Simulation summary

With DFT-r2SCAN, we obtain for NbAl3 in I4/mmm (D022 structure, under a constant hydrostatic tension of 2 GPa, in tension along [001], other stresses relaxed, stress and strain counted from the hydrostatic state) an enthalpy change ΔH at a tensile strain of 15% of 231.9 meV atom⁻¹.